DFT results

Q: What does HSE06 give for neutral Ca_Pb in monoclinic PbCaSr2Se4 (space group P2/m, monoclinic) (32-atom simulation cell)?
A: The calculated maximum gap around the Fermi energy is 3.108 eV and the calculated energy gap between occupied and unoccupied states is 3.108 eV.